First-principles data

Formula, Space group, Method, Calculated band gap E_g [eV]
cesium trivanadate (CsV3O8), "P2_1/m, no. 11", HSE06, 3.45